Computed values

Compound & Space group & System & Method & Remark & Result & expt. \\
\hline
Sn4PtSe10 & P-3m1 & - & LDA & - & DOS near E$_{F}$ (about ±0.4 eV) 0.174 states/eV per atom & - \\
mawbyite (H$_{2}$PbFe$_{2}$As$_{2}$O$_{10}$) & - & ε$_{biax}$ = -1% in the (100) plane & PBE & doubtful & DOS near E$_{F}$ (about ±0.4 eV) 0.269 states/eV per atom & - \\
VSTe & #156 & same cell size and shape as HfSTe & rVV10 & - & DOS near E$_{F}$ (about ±0.4 eV) 0.918 states/eV per atom; spin polarization P close to the Fermi level 74.68 %; largest atomic spin magnetic moment 1.447 μ_B & - \\
HfNb3N4 & Cm & - & PBE & - & DOS near E$_{F}$ (about ±0.4 eV) 0.321 states/eV per atom & - \\
iron(II,III) oxide (Fe$_{3}$O$_{4}$) & #227 & - & LDA & not the ground state & DOS near E$_{F}$ (about ±0.4 eV) 0.929 states/eV per atom; spin polarization P close to the Fermi level -84.50 %; largest atomic spin magnetic moment 3.125 μ_B & ordered moment = 4 μB (powder, for Fe, 298 K, A (tetrahedral) site, room temperature uncertain) \\
TiCo$_{6}$SiGe$_{5}$ & #183 & - & MS2 & - & DOS near E$_{F}$ (about ±0.4 eV) 0.486 states/eV per atom; spin polarization P close to the Fermi level -5.04 %; largest atomic spin magnetic moment 0.451 μ_B & - \\
Pb$_{3}$Sn$_{3}$C$_{4}$Ge$_{2}$ & #156 & - & r2SCAN+rVV10 & - & DOS near E$_{F}$ (about ±0.4 eV) 0.200 states/eV per atom & - \\
Ba2LaCu3O7 & Pmmm & +2% uniaxial strain along [001] & PBEsol & doubtful & DOS near E$_{F}$ (about ±0.4 eV) 0.334 states/eV per atom; σ$_{uniaxial}$ (tensile > 0) 2.778 GPa & - \\
NiCo$_{3}$Si$_{8}$ & #12 & - & PBE & - & DOS near E$_{F}$ (about ±0.4 eV) 0.266 states/eV per atom & - \\
W$_{3}$NbS$_{8}$ & #187 & ε$_{biax}$ = +2.4% in the (0001) plane & PBE+D3(BJ) & doubtful: the average over energy may be far from the value at the Fermi level itself, and can even change the other way & DOS near E$_{F}$ (about ±0.4 eV) 0.192 states/eV per atom & - \\
WTa$_{3}$C$_{2}$ & #164 & P$\bar{3}$m1 ordering, 12% unlike pairs & PBEsol & - & DOS near E$_{F}$ (about ±0.4 eV) 0.327 states/eV per atom; energy per atom referenced to the P3m1 atomic arrangement 12.01 meV/atom & - \\
PbSi$_{5}$C$_{5}$Sn & #156 & - & PBEsol & doubtful & DOS near E$_{F}$ (about ±0.4 eV) 0.146 states/eV per atom & - \\